{"formula": "Y2ZnIn3", "sg": "Cm", "xc": "HSE06 hybrid DFT", "calculated bandgap [eV]": 0.00}